* CaMnSi (calcium manganese silicide) (space group P4/nmm), (100) surface, 7.8 Å film: GGA-PBEsol magnetization M 0.7 μ_B/atom